{"compound": "cubic ScZrRuCo (110)", "space_group": "F-43m", "system": "film 6.7 angstroms in thickness", "method": "HSE06", "work function Φ [eV]": 4.11}